Computed values

a-Si₃N₄ slab terminated by NH₂ (4.3 nm⁻²) and NH (4.3 nm⁻²), reaction Mo(CO)6 → MoC6O6(NH2)* (in which the surface's Si-N bond parts, with what it took from the surface in brackets) at a full inhibitor layer of methanesulfonic acid (bound by MeSO3H + NH2* → CH3SO3* + NH3; 3.4 per nm²), less one molecule per cell,, cell footprint 1.16 nm², gas pressure set to 10 Pa by transition-state theory on ωB97M-V//r2SCAN+rVV10 (remark: not checked against measurements; its edge-sharing tetrahedra may be unusually reactive; one patch of a glass that a learned potential made; the slab has a lower form; with estimated vibrations) => decadic logarithm of the rate coefficient in s⁻¹ for reaction out of the adsorbed state at 250 °C -9.1
OH-terminated amorphous SiO₂ (4.1 OH nm⁻²), reaction O-[C3H9Si]* + WF6 → O-WF5* + [C3H9Si]F at a full inhibitor layer of (dimethylamino)trimethylsilane (bound by SiMe3(NMe2) + H* → SiC3H9* + C2H7N; 2.8 per nm²), less one molecule per cell,, cell footprint 1.45 nm², gas pressure set to 10 Pa by transition-state theory on HSE06-D3(BJ)//r2SCAN+rVV10 (remark: not checked against measurements; one patch of a glass that a learned potential made; the slab has a lower form; with estimated vibrations) => decadic logarithm of the rate coefficient in s⁻¹ for reaction out of the adsorbed state at 400 °C -4.3
OH-terminated amorphous Al₂O₃ (7.2 OH nm⁻²), reaction PCl3 → PCl2* + Cl*, cell footprint 1.11 nm², gas pressure set to 10 Pa by transition-state theory on ωB97M-V//r2SCAN+rVV10 (remark: r2SCAN+rVV10 missed its lab check on sticking probabilities; a lower path may exist; includes a surface proton's move; one patch of a glass that a learned potential made; the slab has a lower form; with estimated vibrations) => decadic logarithm of the rate coefficient in s⁻¹ for reaction out of the adsorbed state at 250 °C 0.0
O-precovered W(110) (θ = 0.5 ML, threefold hollows, 2×1 structure), reaction BuSH → SBu* + H* (by S-H scission, with the H going to the surface's O; BuSH = butanethiol), cell footprint 1.13 nm², gas pressure set to 10 Pa by transition-state theory on optB88-vdW//r2SCAN+rVV10 (remark: r2SCAN+rVV10 missed its lab check on sticking probabilities; with estimated vibrations) => decadic logarithm of the rate coefficient in s⁻¹ for reaction out of the adsorbed state at 250 °C 9.5
bare Ru(0001) slab, reaction [C4H4S]* + Ru(tmm)(CO)3 → [C4H4S]Ru(tmm)(CO)2* + CO (Ru(tmm)(CO)3 = tricarbonyl(trimethylenemethane)ruthenium) at a full inhibitor layer of thiophene (bound by thiophene → C4H4S*; 2.5 per nm²), cell footprint 1.57 nm², gas pressure set to 10 Pa by transition-state theory on rev-vdW-DF2//r2SCAN+rVV10 (remark: not checked against measurements; an unconfirmed saddle; with estimated vibrations) => decadic logarithm of the rate coefficient in s⁻¹ for reaction out of the adsorbed state at 250 °C 6.0
OH-terminated amorphous HfO₂ (6.7 OH nm⁻²), reaction O-H* + HfCp2Me2 → O-Hf(C5H5)Me2* + CpH (HfCp2Me2 = bis(cyclopentadienyl)dimethylhafnium) at a full inhibitor layer of (dimethylamino)trimethylsilane (bound by SiMe3(NMe2) + H* → SiC3H9* + C2H7N; 2.5 per nm²), less one molecule per cell,, cell footprint 1.19 nm², gas pressure set to 10 Pa by transition-state theory on rev-vdW-DF2//r2SCAN+rVV10 (remark: not checked against measurements; from a constrained structure, not a true saddle; one patch of a glass that a learned potential made; with estimated vibrations) => decadic logarithm of the rate coefficient in s⁻¹ for reaction out of the adsorbed state at 250 °C -11.1